First-principles data

formula, symmetry, theory, bare plasma frequency ωpl [eV], Fermi-surface rms average of vF [×10⁵ m/s], bulk resistivity × electron mean free path [×10⁻¹⁶ Ω m²], lowest plasma frequency ωp [eV], maximum plasma frequency [eV], resistivity–mean free path product along the best axis [×10⁻¹⁶ Ω m²]
YPt8P2, C2/m, r2SCAN, 3.65, 4.46, 18.5, 3.16, 3.98, 16.4
Am6ReO12, R-3, r2SCAN, 0.60, 0.73, 113, 0.53, 0.72, 87.1